| compound | symmetry | method | remark | Wiedemann–Franz electronic thermal conductivity at room temperature [W m-1 K-1] | Debye velocity v_D [km/s] | maximum speed of sound in any direction [km/s] | min. single-crystal sound speed (all directions) [km/s] | characteristic acoustic impedance of the polycrystalline material [MRayl] | Cahill minimum thermal conductivity κ_min at room temperature [W m-1 K-1] |
|---|---|---|---|---|---|---|---|---|---|
| rhombohedral Sn5Te6 | R-3m | DFT-r2SCAN | metallic, and in good metals electrons carry most of the heat | 6.70 | 1.41 | 3.01 | 1.01 | 16.4 | 0.28 |